Computed values

V3Ag [Cmmm] | MS-B86bl | calculated energy band gap 0.00 eV
Ag5Sn [P-62m], +2% biaxial strain in the (0001) plane | DFT (PBEsol) | N(E) within ~0.2 eV of EF 0.322 states/eV per atom | mean in-plane stress (negative in compression) 3.236 GPa
ScRhNiLi [F-43m] | PET-OMat-S (machine-learned potential) | average volume per atom 14.3 Å^3/atom
Zr3PtSe8 [P-3m1], at 3 GPa | r2SCAN+D3(BJ) | a-axis length 3.716 Å | cell length c 22.81 Å | mass density 6.700 g/cm³ | average nearest-neighbour interatomic distance 2.625 Å | shortest center-to-vertex distance in the Pt coordination polyhedron 2.500 Å | longest center-to-vertex distance in the Pt coordination polyhedron 2.500 Å
Zn3Si5 [R-3m], on the lattice of Zn3Ga5 | DFT (PBEsol) | N(E) within ~0.2 eV of EF 0.434 states/eV per atom
Li2Zn2AsP [Cm], +2.4% uniaxial strain along [100] | DFT (PBEsol) | average volume per atom 15.7 Å^3/atom
MoP [I41md] | DFT (PBEsol) | bulk resistivity × MFP, basal plane 11.14 10⁻¹⁶ Ω m² | ρλ product along [001] 9.361 10⁻¹⁶ Ω m²
Rb2CdZnF6 [Fm-3m] | DFT (r2SCAN) | effective mass of electrons 0.45 mₑ
Cd2Zn3O5 [I-4m2] | MACE-MPA-0 (machine-learned potential) | average volume per atom 14.1 Å^3/atom
Ag4IClBr2 [I-4] | DFT (PBEsol) (remark: doubtful) | mean electronic dielectric constant ε∞ 4.954 | static refractive index n(0) averaged over directions 2.226
VAu5 [P4/mmm] | MACE-MPA-0 (machine-learned potential) (remark: not the ground state) | modulus of rigidity (Hill average) 27.80 GPa | aggregate Young's modulus Y (VRH) 77.94 GPa | elastic stiffness constant C11 181.1 GPa | elastic stiffness constant C12 96.96 GPa | elastic stiffness constant C13 117.3 GPa | elastic stiffness constant C33 162.2 GPa
Ba4SbP [P4/mmm] | r2SCAN+SOC | average volume per atom 41.9 Å^3/atom